First-principles data

Q: What does PBEsol ΔSCF on r2SCAN+rVV10 geometries give for a surface Mo atom (bonded to 10 Mo, and to 2 C of the adsorbate; level with the adsorbate-free surface's top heavy atom) beside intact adsorbed Mo(CO)6 on uncovered (110) face of molybdenum (surface coverage 0.89 nm⁻²) (remark: its lab check passed, but had no case like this; partly dissociated, with a bond stretched by over 18%)?
A: The E_B(Mo 3d5/2) (E_F = 0, calibrated to one experimental line) is 227.58 eV and the molybdenum 3d5/2 core-electron binding energy shift (ΔCEBE) from the same level in the substrate is -0.32 eV.